Computed values

GaCdPS (space group R3m, no. 160) by r²SCAN+rVV10 → net spin moment 0.00 μ_B/atom
Ga6CoBa (space group P4/mmm, no. 123), (201) facet by r2SCAN → γ_surf 0.92 J/m²
SrKI2F (space group P4/nmm, no. 129) by optB86b-vdW → density 4.18 g/cm³
CaTa2O6 (calcium metatantalate) (space group Pbcn, no. 60) by r2SCAN → formation energy from the elements -3.27 eV per atom
CsC8 (caesium graphite) (space group Cmmm, no. 65) by r2SCAN → V/N 14.1 Å³/atom
Ta6Zr3C8 (space group P-31m, no. 162) by r2SCAN → calculated VBM–CBM gap 0.00 eV
Tl22Cu8ScMoBr48 (space group P-1) by r²SCAN+U+rVV10 → shear modulus of elasticity 9 GPa, modulus of elasticity 24 GPa
Ag2HgSnSe3S (space group Cm) by r²SCAN+rVV10 → formation energy from the elements -0.27 eV per atom
Cu4NiC4 (space group P-3m1, no. 164) by r2SCAN (remark: the magnetic order is undecided) → net spin moment 0.03 μ_B/atom
Ga4ZrTm (space group Imm2, no. 44), pair: Tm Zr by a learned potential → lowest energy to swap two atoms with a machine-learned force field (MLFF-optimized cells, not reoptimized by DFT) -0.04 eV, machine-learned potential energy difference, lowest competing ordering minus the given structure, in cells relaxed by that potential and not by DFT (smallest cells, or any size if clearly below that structure) -6 meV per atom
Ni3Sb (space group Cmcm), (010) surface, slab: large by r2SCAN → NH3 adsorption energy (r2SCAN) -0.69 eV
TaZr2LiC2S2 (space group R-3m, no. 166) by r2SCAN → calculated VBM–CBM gap 0.00 eV
ordered BaSrTa1.5Nb0.5O7 (space group Cm, no. 8) by r2SCAN → formation energy from the elements -3.30 eV per atom
Ni9ZnO10 (space group P-1, no. 2) by HSE06 (on a learned potential's structures, which DFT didn't relax again where its forces were small, with any size correction from that potential's own relaxations, and in HSE06's lattice) (remark: here with no correction for the supercell's size) → lowest barrier to long-range interstitial Cu migration with the HSE06 hybrid functional 0.57 eV
alpha-Bi2O3 (space group P21/c), ion: O, by: vacancy, directions: 1 by a learned potential (on structures that it relaxed and DFT didn't) → O vacancy migration barrier along the lowest-energy path (machine-learning potential) 0.92 eV
AlMg3Te4 (space group P2/m, no. 10) by HSE06 → calculated smallest valence-to-conduction band separation at the same k-point 2.44 eV, calculated band gap including spin-orbit coupling 2.31 eV